Simulation summary

## trigonal Al2SeS (space group P-3m1)
revPBE+D3(BJ) results
atomic volume: 22.4 Å^3/atom

## tetragonal WHfO5 (space group I4mm)
PET-OMAD-S (machine-learned potential) results
remark: without LO-TO splitting
highest phonon wavenumber at q = 0 (without LO–TO splitting): 1019 cm⁻¹